DFT results

Compound; Symmetry; Case; Functional; Remark; Result
rhombohedral IGZO (ZnInGaO4); R3m; point defect W_Zn; r²SCAN; -; "dNN(W–O) at q = +4 1.81 angstrom; off-center distance of the W dopant, charge state +4 0.02 angstrom; dNN(W–O) at q = +3 1.83 angstrom; off-center distance of the W dopant, charge state +3 0.09 angstrom"
H-covered GaN(0001) surface; -; reaction GaCH3(g) + H* → GaH(CH3)* (insertion in a surface bond) at a surface Ga atom, three-quarters of the surface atoms H-terminated, A = 1.05 nm² per cell; r²SCAN+rVV10; -; Bader charge of reacting H (TS) -0.34 e
non-crystalline In–Ga–Zn oxide with [In]:[Ga]:[Zn] = 1:1:4; -; "Ga atom (with a share of the trapped electrons; neighbours O at 1.98, 2.04, 2.06 and 2.09 Å; nearest metal Zn at 2.57 Å; 1.59 Å from the defect) at an O vacancy (charge 0; the missing O was bonded to 1 In, 1 Ga and 2 Zn; nearest metals Ga at 1.6 Å, Zn at 1.7 Å, In at 2.4 Å, Zn at 2.6 Å and Zn at 3.3 Å)"; LAK ΔSCF on r²SCAN geometries; "not checked against measurements; a learned potential made the glass"; Ga 2p chemical shift in binding energy, referenced to the average of all Ga sites in the defect-free film -0.24 eV
an O vacancy near the interface of SiO2 on Si(110); -; 4.7 Å into the amorphous SiO2 from interface 2, at a site bonded to 2 Si; HSE06; one site in one model; "net spin magnetic moment in charge state +1 1 Bohr magnetons; shortest Si-Si distance across the vacancy in charge state +1 4.64 angstrom; Hirshfeld spin moment of the Si atom carrying the most spin, charge state +1 0.66 Bohr magnetons"
gas-phase reaction BiH2(CF3) → BiH + CHF3; -; -; transition-state theory on PBE0-D3(BJ); "not checked against measurements; the products need a change of spin"; "log10[k∞(200 °C)/s⁻¹] -4.4; log10[k∞(300 °C)/s⁻¹] -1.3; log10[k∞(400 °C)/s⁻¹] 0.9"
Cu(acac)2* → Cu(acac)* + acac* on Cu(111); -; acac: acetylacetonate; RPBE//rev-vdW-DF2; this method puts whole depositions too far uphill; energy change of the surface reaction, each species adsorbed on its own -0.53 eV
m-hafnium(IV) oxide; -; (V_O + Mg_Hf) complex, lowest-energy structure taken separately for each charge; r²SCAN; "the supercell may bias an open shell's anisotropy; not checked against measurements"; "biaxial strain coefficient of the formation energy ((001) plane, tensile strain positive) in charge state -1, Fermi energy at the valence-band maximum -1 meV/%; linear coefficient of E_f(ε) for uniaxial stress in the [100] direction, ε > 0 in tension, charge state -1, εF at the VBM -51 meV/%"
chlorine abstraction from CpTiCl3* by AlI3* yielding CpTiCl2* and AlClI3* on the Al-terminated (110) surface of Al3Ti; -; -; RPBE//rev-vdW-DF2; "this method puts whole depositions too far uphill; a bond is so stretched that an adsorbate may be little more than its pieces"; energy change of the surface reaction, each species adsorbed on its own 0.34 eV